First-principles data

Bi1 C2 Lu3 (P63/mmc)
functional: r²SCAN
formation energy: -0.62 eV/atom

Ge2 Mn1 Rh4 (R-3m)
functional: r²SCAN
formation energy: -0.53 eV/atom

TiV3 (P4/nmm)
functional: revTPSS
formation energy: 0.04 eV/atom

HgZn3Se4 (I-42m)
functional: HSE06
formation energy: -0.73 eV/atom

La2 N3 Ti1 (C2/c)
functional: r²SCAN
formation energy: -1.65 eV/atom

B1 Co2 Ta1 (P21/c)
functional: r²SCAN
formation energy: -0.43 eV/atom

natisite-type lithium vanadyl silicate
functional: r²SCAN+U
formation energy: -2.72 eV/atom

Ir2 O5 (C2/c)
functional: r²SCAN
formation energy: -0.75 eV/atom

Se3 Sn1 (P21/m)
functional: r²SCAN+rVV10
formation energy: -0.18 eV/atom

Ba1 Mg4 Si3 (P4/mmm)
functional: r²SCAN
formation energy: -0.33 eV/atom

Mo1 Nb3 O6 (P1)
functional: r²SCAN+U
formation energy: -2.33 eV/atom

cesium bismuthide (Cs3Bi) (Fm-3m)
functional: r²SCAN
formation energy: -0.49 eV/atom

Ni2 Sc6 Si1 (P-62m)
functional: r²SCAN
formation energy: -0.36 eV/atom

Li3Ca2SbO6 (C2/m)
functional: r²SCAN
formation energy: -2.40 eV/atom

SrZnSnSe4 (I222)
functional: r²SCAN+rVV10
formation energy: -1.08 eV/atom

In5 P3 S3 (Pmm2)
functional: r²SCAN+rVV10
formation energy: -0.50 eV/atom